First-principles data

We ran r²SCAN on hydrogen at an interstitial site in hexagonal VN (P6̄m2) (energetically preferred site, H with 3 V and 6 N neighbors) and found that its closest H-V contact is 1.63 angstrom, its closest H-N contact is 2.09 angstrom and its shortest distance from H to any V site of the undistorted host lattice is 1.58 angstrom.

We ran r²SCAN on diffusion of interstitial hydrogen in trigonal V₂N (P3̄1m) (highest-energy TS for 3D migration, H coordination: 4 V + 3 N) and found that its closest H-V contact is 1.65 angstrom, its closest H-N contact is 1.97 angstrom, its shortest distance from H to any V site of the undistorted host lattice is 1.61 angstrom and its H jump distance is 2.60 angstrom.

We ran r²SCAN on hydrogen at an interstitial site in cubic V (Im3̄m) (most stable position, H coordination: 4 V) (remark: run without spin, though r2SCAN would give the crystal moments) and found that its closest H-V contact is 1.76 angstrom and its shortest distance from H to any V site of the undistorted host lattice is 1.67 angstrom.